formula  space group  system  method  remark  result
GaBr2  -  (001) film, about 10 Å thick, with Cl for the outermost Br  r2SCAN+rVV10  -  ionization energy 7.1 eV
Mg<sub>6</sub>LaSc  No. 123  scandium-site zirconium, 1 of 4 replaced  r2SCAN+rVV10+SOC  doubtful: it includes the strain energy of another functional's geometry  energy of substitution 0.5 eV
MnFe<sub>3</sub>Te<sub>4</sub>  No. 215  -  hybrid DFT (HSE06)  not the ground state  magnetization M 1.4 Bohr magnetons per atom
ScInS<sub>2</sub>  No. 166  indium-site cadmium, 1 of 7 replaced  DFT (r2SCAN)  doubtful: the cell's symmetry or starting geometry may have kept it from a lower structure  energy of substitution 0.8 eV
MgZn<sub>2</sub>P<sub>2</sub>  -  thin film exposing the (11-20) face, thickness ≈ 8 Å, indices referred to the ordered cell  DFT (PBEsol)  -  EA 3.7 eV
Ti<sub>4</sub>Fe  No. 87  (100) face, 14.1 Å slab  DFT (LDA)  -  calculated energy gap 0.0 eV
ordered Ga<sub>0.2</sub>Al<sub>0.8</sub>P<sub>0.4</sub>As<sub>0.6</sub>  No. 160  -  hybrid DFT (HSE06)  -  calculated energy gap 1.9 eV
TaNb<sub>5</sub>P<sub>6</sub>  No. 5  neutral phosphorus vacancy defect (site 2 of 4), supercell size: 36 atoms, reference: pure elements  PET-OMAD-S (machine-learned potential)  -  formation energy 4.2 eV